Relaxed structures from a DFT study of SiCl2 adsorbed on Si-terminated Mo3Si(110) precovered with 8.9 C per nm²

They can include metastable forms and reference structures, such as a clean host or a free molecule. Learned potentials proposed many of the starting structures, and made any amorphous part.

A slab (C12Cl2Mo48Si25), relaxed in rev-vdW-DF2 with the first 32 atoms held:
87
Lattice="11.9807 0 0 -3.9936 11.2955 0 0 0 25" pbc="T T F"
Si 5.99 0 6
Si 9.984 1.412 6
Si 1.997 2.824 6
Si 5.99 4.236 6
Si -1.997 5.648 6
Si 1.997 7.06 6
Si 5.99 8.472 6
Si -1.997 9.884 6
Mo 0.499 0.706 6.865
Mo 3.494 0.706 6.865
Mo -0.499 3.53 6.865
Mo 8.486 3.53 6.865
Mo 4.493 6.354 6.865
Mo 7.488 6.354 6.865
Mo 0.499 9.178 6.865
Mo 3.494 9.178 6.865
Mo 7.987 0.706 7.729
Mo 5.99 2.118 7.729
Mo 3.994 3.53 7.729
Mo 1.997 4.942 7.729
Mo 0 6.354 7.729
Mo -1.997 7.766 7.729
Mo 7.987 9.178 7.729
Mo 5.99 10.589 7.729
Mo 1.498 2.118 8.594
Mo 10.483 2.118 8.594
Mo 6.489 4.942 8.594
Mo 9.485 4.942 8.594
Mo 2.496 7.766 8.594
Mo 5.491 7.766 8.594
Mo -1.498 10.589 8.594
Mo 1.498 10.589 8.594
Si -0.021 4.252 9.384
Si 3.979 5.638 9.421
Si 3.975 9.899 9.421
Si 7.978 11.288 9.414
Si 4.004 1.449 9.485
Si 7.925 2.751 9.463
Si 8.013 7.098 9.477
Si -0.048 8.406 9.461
Mo 9.39 0.612 10.355
Mo 2.527 3.576 10.36
Mo 5.467 3.571 10.386
Mo 1.428 6.267 10.354
Mo -2.527 9.207 10.383
Mo 6.501 9.224 10.36
Mo 6.48 0.758 10.549
Mo -1.476 6.409 10.539
Mo 10.005 3.432 11.017
Mo 8.028 4.883 10.981
Mo 0.052 10.52 10.983
Mo 0.043 2.061 11.057
Mo 4.02 7.705 11.096
Mo 2.021 9.077 11.055
Mo 2.029 0.686 11.215
Mo 6.019 6.316 11.181
Mo 0.38 4.613 11.999
C 10.172 1.464 12.132
Mo 3.402 5.112 12.143
Mo 4.346 10.301 12.074
Mo 7.395 10.76 12.144
C 2.212 7.1 12.208
Mo 8.503 7.712 12.162
Mo 4.51 2.151 12.251
Mo 8.109 2.126 12.417
Mo 0.107 7.745 12.43
C -2.683 10.051 12.487
C 5.243 4.31 12.559
C 6.247 1.286 12.748
C -1.724 6.916 12.783
Si 5.986 8.521 12.911
C 8.396 4.148 13.021
Si 10.03 5.087 13.018
C 0.403 9.799 13.014
Si 2.034 10.748 13.057
C 2.82 1.31 13.177
C 6.832 6.919 13.204
Si 1.44 2.572 13.403
Si 6.769 5.067 13.373
Si -1.204 10.736 13.405
C 1.867 4.419 13.485
C 5.889 10.26 13.573
Si 9.764 0.796 13.927
Si 1.495 6.212 13.866
Si -0.248 1.783 14.962
Cl -0.861 3.467 16.058
Cl 0.608 0.423 16.301

A slab (C12Cl2Mo48Si25), relaxed in rev-vdW-DF2 with the first 32 atoms held:
87
Lattice="11.9807 0 0 -3.9936 11.2955 0 0 0 25" pbc="T T F"
Si 5.99 0 6
Si 9.984 1.412 6
Si 1.997 2.824 6
Si 5.99 4.236 6
Si -1.997 5.648 6
Si 1.997 7.06 6
Si 5.99 8.472 6
Si -1.997 9.884 6
Mo 0.499 0.706 6.865
Mo 3.494 0.706 6.865
Mo -0.499 3.53 6.865
Mo 8.486 3.53 6.865
Mo 4.493 6.354 6.865
Mo 7.488 6.354 6.865
Mo 0.499 9.178 6.865
Mo 3.494 9.178 6.865
Mo 7.987 0.706 7.729
Mo 5.99 2.118 7.729
Mo 3.994 3.53 7.729
Mo 1.997 4.942 7.729
Mo 0 6.354 7.729
Mo -1.997 7.766 7.729
Mo 7.987 9.178 7.729
Mo 5.99 10.589 7.729
Mo 1.498 2.118 8.594
Mo 10.483 2.118 8.594
Mo 6.489 4.942 8.594
Mo 9.485 4.942 8.594
Mo 2.496 7.766 8.594
Mo 5.491 7.766 8.594
Mo -1.498 10.589 8.594
Mo 1.498 10.589 8.594
Si 11.96 0.01 9.406
Si 7.947 2.797 9.442
Si -0.003 4.257 9.419
Si 4.006 5.646 9.398
Si 3.989 9.92 9.416
Si 3.998 1.392 9.489
Si 8.021 7.097 9.472
Si -0.054 8.398 9.453
Mo -2.551 9.216 10.338
Mo 9.373 0.67 10.373
Mo 6.51 0.777 10.414
Mo 2.606 3.551 10.362
Mo 1.476 6.247 10.372
Mo 6.453 9.293 10.354
Mo 5.439 3.467 10.502
Mo -1.46 6.423 10.536
Mo 7.947 4.885 11.006
Mo 2.026 9.07 10.99
Mo 0.019 2.093 11.067
Mo 9.987 3.504 11.069
Mo 4.041 7.763 11.079
Mo 0.036 10.477 11.081
Mo 1.965 0.616 11.201
Mo 6.042 6.466 11.151
Mo 0.44 4.639 12.069
Mo 3.489 5.136 12.14
C 10.168 1.548 12.173
C 5.594 4.635 12.21
C 2.237 7.15 12.184
Mo 8.445 7.845 12.187
Mo 4.136 10.495 12.151
Mo 7.252 10.833 12.177
Mo 4.616 1.728 12.289
Mo 0.073 7.756 12.417
Mo 8.047 2.219 12.455
C -2.864 10.022 12.459
C 6.553 0.817 12.558
C -1.823 6.993 12.73
Si 2.075 2.856 12.842
C 8.558 4.261 12.947
Si 5.85 8.594 12.901
Si 1.702 10.522 13.05
Si -1.792 5.177 13.063
C 2.71 1.195 13.187
C 6.816 7.067 13.26
C 0.084 9.688 13.277
Si 6.852 5.203 13.514
Si -1.452 10.684 13.47
C 2.033 4.582 13.554
C 5.752 10.315 13.582
Si 1.549 6.328 13.869
Si 9.6 0.827 13.964
Si 6.998 3.071 14.592
Cl 4.934 2.292 14.839
Cl 7.743 3.035 16.537

A slab (C12Cl2Mo48Si25), relaxed in rev-vdW-DF2 with the first 32 atoms held:
87
Lattice="11.9807 0 0 -3.9936 11.2955 0 0 0 25" pbc="T T F"
Si 5.99 0 6
Si 9.984 1.412 6
Si 1.997 2.824 6
Si 5.99 4.236 6
Si -1.997 5.648 6
Si 1.997 7.06 6
Si 5.99 8.472 6
Si -1.997 9.884 6
Mo 0.499 0.706 6.865
Mo 3.494 0.706 6.865
Mo -0.499 3.53 6.865
Mo 8.486 3.53 6.865
Mo 4.493 6.354 6.865
Mo 7.488 6.354 6.865
Mo 0.499 9.178 6.865
Mo 3.494 9.178 6.865
Mo 7.987 0.706 7.729
Mo 5.99 2.118 7.729
Mo 3.994 3.53 7.729
Mo 1.997 4.942 7.729
Mo 0 6.354 7.729
Mo -1.997 7.766 7.729
Mo 7.987 9.178 7.729
Mo 5.99 10.589 7.729
Mo 1.498 2.118 8.594
Mo 10.483 2.118 8.594
Mo 6.489 4.942 8.594
Mo 9.485 4.942 8.594
Mo 2.496 7.766 8.594
Mo 5.491 7.766 8.594
Mo -1.498 10.589 8.594
Mo 1.498 10.589 8.594
Si 7.94 2.747 9.435
Si -0.015 4.256 9.415
Si 3.981 5.655 9.411
Si -0.058 8.433 9.446
Si 3.998 9.905 9.427
Si -3.979 11.291 9.42
Si 4.002 1.457 9.488
Si 8.006 7.1 9.469
Mo 9.447 0.602 10.38
Mo 2.467 3.644 10.352
Mo 5.449 3.564 10.359
Mo 1.417 6.309 10.361
Mo -1.452 6.371 10.443
Mo 6.541 9.218 10.372
Mo 6.507 0.729 10.512
Mo -2.523 9.147 10.522
Mo 9.977 3.472 11.034
Mo 8.025 4.893 10.952
Mo 2.02 9.098 11.032
Mo 0.034 10.522 11.017
Mo 0.047 2.117 11.071
Mo 4.026 7.728 11.085
Mo 2.047 0.758 11.203
Mo 5.975 6.285 11.218
C 10.202 1.519 12.139
Mo 0.207 4.811 12.117
Mo 8.629 7.364 12.129
Mo 4.377 10.294 12.125
Mo 4.514 2.167 12.187
Mo 3.328 5.17 12.167
C 2.169 7.185 12.19
Mo 7.44 10.8 12.15
Mo 7.981 2.05 12.294
Mo 0.025 7.76 12.384
C -2.546 10.252 12.371
C 5.234 4.415 12.466
C -1.481 6.336 12.7
C 6.16 1.253 12.823
Si 1.9 2.937 12.886
C 8.304 4.053 12.939
Si 6.093 8.532 12.876
C 0.384 9.819 13.044
Si 2.04 10.72 13.072
C 2.848 1.409 13.231
C 6.872 6.894 13.206
Si 10.013 4.595 13.434
Si 6.743 5.043 13.386
Si -1.163 10.857 13.449
C 1.818 4.647 13.575
C 6 10.296 13.577
Si 9.604 0.821 13.824
Si 1.533 6.428 13.926
Si 10.3 2.794 15.116
Cl 0.214 2.541 15.947
Cl 8.982 3.167 16.683

A slab (C12Cl2Mo48Si25), relaxed in rev-vdW-DF2 with the first 32 atoms held:
87
Lattice="11.9807 0 0 -3.9936 11.2955 0 0 0 25" pbc="T T F"
Si 5.99 0 6
Si 9.984 1.412 6
Si 1.997 2.824 6
Si 5.99 4.236 6
Si -1.997 5.648 6
Si 1.997 7.06 6
Si 5.99 8.472 6
Si -1.997 9.884 6
Mo 0.499 0.706 6.865
Mo 3.494 0.706 6.865
Mo -0.499 3.53 6.865
Mo 8.486 3.53 6.865
Mo 4.493 6.354 6.865
Mo 7.488 6.354 6.865
Mo 0.499 9.178 6.865
Mo 3.494 9.178 6.865
Mo 7.987 0.706 7.729
Mo 5.99 2.118 7.729
Mo 3.994 3.53 7.729
Mo 1.997 4.942 7.729
Mo 0 6.354 7.729
Mo -1.997 7.766 7.729
Mo 7.987 9.178 7.729
Mo 5.99 10.589 7.729
Mo 1.498 2.118 8.594
Mo 10.483 2.118 8.594
Mo 6.489 4.942 8.594
Mo 9.485 4.942 8.594
Mo 2.496 7.766 8.594
Mo 5.491 7.766 8.594
Mo -1.498 10.589 8.594
Mo 1.498 10.589 8.594
Si 7.949 2.802 9.412
Si -0.016 4.243 9.399
Si 3.974 5.626 9.405
Si 3.998 9.894 9.368
Si 7.965 11.292 9.399
Si 4.003 1.424 9.497
Si 7.997 7.098 9.48
Si -0.082 8.451 9.513
Mo 9.373 0.631 10.329
Mo 6.469 9.238 10.344
Mo 5.444 3.537 10.434
Mo 2.523 3.555 10.402
Mo 1.396 6.253 10.351
Mo -2.535 9.231 10.373
Mo 6.486 0.857 10.479
Mo -1.518 6.423 10.538
Mo 2.051 9.02 10.939
Mo 9.985 3.447 11.027
Mo 8.005 4.886 11.005
Mo 0.013 2.055 11.074
Mo 4.034 7.681 11.071
Mo 1.98 0.644 11.198
Mo 6.007 6.308 11.2
Mo 0.155 10.649 11.263
Mo 0.303 4.687 12.041
Mo 4.248 10.375 11.992
C 2.221 10.761 12.033
C 10.104 1.54 12.134
Mo 7.249 10.818 12.149
Mo 3.332 5.202 12.172
C 2.152 7.208 12.18
Mo 8.452 7.777 12.196
Mo 7.916 2.174 12.29
Mo 4.393 2.205 12.401
C 5.25 4.463 12.425
Mo 0.021 7.886 12.41
C -2.903 10.015 12.45
C -1.775 6.923 12.728
Si 1.881 2.905 12.917
Si 5.874 8.555 12.876
Si 9.931 5.091 13.042
C 8.264 4.2 13.053
C 6.781 7 13.222
C 2.573 1.264 13.253
Si 6.693 5.154 13.422
C -0.026 9.759 13.388
C 5.734 10.286 13.534
Si -1.571 10.736 13.484
C 1.822 4.633 13.596
Si 1.274 11.063 13.567
Si 1.412 6.388 13.842
Si 9.499 0.81 13.869
Si 6.503 1.617 14.344
Cl 4.739 2.808 14.953
Cl 7.229 1.257 16.289

A slab (C12Cl2Mo48Si25), relaxed in rev-vdW-DF2 with the first 32 atoms held:
87
Lattice="11.9807 0 0 -3.9936 11.2955 0 0 0 25" pbc="T T F"
Si 5.99 0 6
Si 9.984 1.412 6
Si 1.997 2.824 6
Si 5.99 4.236 6
Si -1.997 5.648 6
Si 1.997 7.06 6
Si 5.99 8.472 6
Si -1.997 9.884 6
Mo 0.499 0.706 6.865
Mo 3.494 0.706 6.865
Mo -0.499 3.53 6.865
Mo 8.486 3.53 6.865
Mo 4.493 6.354 6.865
Mo 7.488 6.354 6.865
Mo 0.499 9.178 6.865
Mo 3.494 9.178 6.865
Mo 7.987 0.706 7.729
Mo 5.99 2.118 7.729
Mo 3.994 3.53 7.729
Mo 1.997 4.942 7.729
Mo 0 6.354 7.729
Mo -1.997 7.766 7.729
Mo 7.987 9.178 7.729
Mo 5.99 10.589 7.729
Mo 1.498 2.118 8.594
Mo 10.483 2.118 8.594
Mo 6.489 4.942 8.594
Mo 9.485 4.942 8.594
Mo 2.496 7.766 8.594
Mo 5.491 7.766 8.594
Mo -1.498 10.589 8.594
Mo 1.498 10.589 8.594
Si 11.956 0.002 9.405
Si 7.937 2.797 9.441
Si 0.011 4.257 9.391
Si 3.992 5.639 9.409
Si 3.988 9.922 9.428
Si 3.986 1.385 9.479
Si 8.006 7.101 9.486
Si -0.054 8.398 9.469
Mo -2.554 9.224 10.346
Mo 9.367 0.686 10.372
Mo 6.485 0.799 10.437
Mo 2.588 3.533 10.371
Mo 5.415 3.494 10.441
Mo 1.464 6.248 10.357
Mo 6.44 9.286 10.361
Mo -1.485 6.418 10.526
Mo 10.042 3.466 10.995
Mo 8.015 4.851 11.02
Mo 2.045 9.063 10.997
Mo 0.036 2.06 11.059
Mo 4.045 7.712 11.106
Mo 0.051 10.489 11.07
Mo 1.978 0.609 11.214
Mo 6.063 6.388 11.216
Mo 0.397 4.648 12.019
Mo 4.141 10.493 12.138
C 10.171 1.561 12.198
C 5.582 4.492 12.218
Mo 3.47 5.133 12.236
C 2.221 7.122 12.205
Mo 8.494 7.844 12.184
Mo 7.266 10.833 12.173
Mo 4.618 1.832 12.314
Mo 8.109 2.229 12.444
Mo 0.075 7.768 12.419
C -2.844 10.037 12.485
C 6.58 0.917 12.586
C -1.774 6.948 12.73
Si 2.019 2.852 12.871
Si 5.856 8.609 12.891
Si 10.06 5.125 13.025
Si 1.725 10.595 13.015
C 8.397 4.271 13.112
C 2.731 1.211 13.192
C 6.835 7.082 13.204
C 0.133 9.712 13.26
Si 6.829 5.235 13.538
Si -1.416 10.697 13.475
C 1.826 4.531 13.622
C 5.762 10.307 13.603
Si 9.531 0.795 13.949
Si 1.443 6.287 13.896
Si 4.702 4.733 14.444
Cl 4.972 2.564 14.8
Cl 4.137 5.342 16.374
